DFT results

one-shot HSE06 on r2SCAN+rVV10 orbitals and geometries run on slab model of the orthorhombic Pca21 HfO₂ (011) surface (free-standing, 8 cation layers), polar axis [001], replacements of 3 O by 2 N, 1 per side per 37 Å² cell (remark: not checked against measurements; the k-mesh can miss a band edge) finished: bulk-referenced electron affinity (positive polarization face) = 0.30 eV, electron affinity from the bulk CBM at the negative polar surface = 1.46 eV
HSE06 on r2SCAN+rVV10 geometries run on slab model of the orthorhombic Pca21 ZrO₂ (100) surface (free-standing, 6 cation layers), polar c direction, ε_∥ = -3% (biaxial), both faces bare (remark: not checked against measurements; the k-mesh can miss a band edge) finished: χ (bulk CBM, two-surface average) = 3.28 eV
HSE06 on r2SCAN+rVV10 geometries run on slab model of the orthorhombic Pca21 Hf₀.₅Zr₀.₅O₂ (111) surface (free-standing, 3 cation layers), P_s along c, interleaved Hf and Zr atomic layers, H⁺(ads) on the negative surface and OH⁻(ads) on the positive, 1 each per 45 Å² cell (remark: not checked against measurements; sensitive to the arrangement of H; the k-mesh can miss a band edge) finished: bulk-referenced electron affinity (positive polarization face) = 2.01 eV, electron affinity from the bulk CBM at the negative polar surface = 1.56 eV